Crystal, Space group, Method, Remark, Highest optical phonon frequency at Γ [cm-1]
KNb3O8 (potassium triniobate), "Cmcm, no. 63", RPBE, without LO-TO splitting, 947